{"compound": "CuNiTe", "space_group": "F-43m", "method": "r²SCAN", "intensity reflection coefficient at 450 nm [%]": 50, "intensity reflection coefficient at 550 nm [%]": 35, "intensity reflection coefficient at 633 nm [%]": 32, "intensity reflection coefficient at 650 nm [%]": 31}
{"compound": "tetragonal intermetallic Ca2MgAg", "space_group": "P4/mmm, #123", "method": "r²SCAN", "intensity reflection coefficient at 450 nm [%]": 58, "intensity reflection coefficient at 550 nm [%]": 57, "intensity reflection coefficient at 633 nm [%]": 65, "intensity reflection coefficient at 650 nm [%]": 66}
{"compound": "cubic Ba4Ta3VO12 (barium tantalum vanadium oxide)", "space_group": "Im-3m, #229", "method": "r²SCAN+U", "intensity reflection coefficient at 450 nm [%]": 7, "intensity reflection coefficient at 550 nm [%]": 6, "intensity reflection coefficient at 633 nm [%]": 57, "intensity reflection coefficient at 650 nm [%]": 60}
{"compound": "cubic ScPtAs (scandium platinum arsenide)", "space_group": "F-43m, #216", "method": "r²SCAN", "intensity reflection coefficient at 450 nm [%]": 46, "intensity reflection coefficient at 550 nm [%]": 45, "intensity reflection coefficient at 633 nm [%]": 44, "intensity reflection coefficient at 650 nm [%]": 44}
{"compound": "cubic intermetallic NpSn3", "space_group": "Pm-3m, #221", "method": "r²SCAN", "intensity reflection coefficient at 450 nm [%]": 62, "intensity reflection coefficient at 550 nm [%]": 68, "intensity reflection coefficient at 633 nm [%]": 69, "intensity reflection coefficient at 650 nm [%]": 70}
{"compound": "orthorhombic intermetallic Co5Al3", "space_group": "Cmmm, #65", "method": "r²SCAN", "intensity reflection coefficient at 450 nm [%]": 46, "intensity reflection coefficient at 550 nm [%]": 48, "intensity reflection coefficient at 633 nm [%]": 59, "intensity reflection coefficient at 650 nm [%]": 62}
{"compound": "tetragonal intermetallic SrMgZnGa2", "space_group": "I-4m2, #119", "method": "r²SCAN", "intensity reflection coefficient at 450 nm [%]": 54, "intensity reflection coefficient at 550 nm [%]": 58, "intensity reflection coefficient at 633 nm [%]": 51, "intensity reflection coefficient at 650 nm [%]": 48}
{"compound": "tetragonal Ba2Au4Ga3Ge (barium gold gallium germanide)", "space_group": "P-4m2, #115", "method": "r²SCAN", "intensity reflection coefficient at 450 nm [%]": 62, "intensity reflection coefficient at 550 nm [%]": 66, "intensity reflection coefficient at 633 nm [%]": 64, "intensity reflection coefficient at 650 nm [%]": 63}
{"compound": "monoclinic intermetallic Zr2IrCu", "space_group": "P21/m, #11", "method": "r²SCAN", "intensity reflection coefficient at 450 nm [%]": 47, "intensity reflection coefficient at 550 nm [%]": 50, "intensity reflection coefficient at 633 nm [%]": 54, "intensity reflection coefficient at 650 nm [%]": 54}
{"compound": "tetragonal intermetallic Ta3Nb2Fe2", "space_group": "I4/mmm, #139", "method": "r²SCAN", "intensity reflection coefficient at 450 nm [%]": 56, "intensity reflection coefficient at 550 nm [%]": 63, "intensity reflection coefficient at 633 nm [%]": 62, "intensity reflection coefficient at 650 nm [%]": 63}
{"compound": "HfAs2", "space_group": "Pnma", "method": "r²SCAN", "intensity reflection coefficient at 450 nm [%]": 50, "intensity reflection coefficient at 550 nm [%]": 50, "intensity reflection coefficient at 633 nm [%]": 49, "intensity reflection coefficient at 650 nm [%]": 50}
{"compound": "orthorhombic intermetallic SrAg", "space_group": "Pnma, #62", "method": "r²SCAN", "intensity reflection coefficient at 450 nm [%]": 61, "intensity reflection coefficient at 550 nm [%]": 60, "intensity reflection coefficient at 633 nm [%]": 66, "intensity reflection coefficient at 650 nm [%]": 66}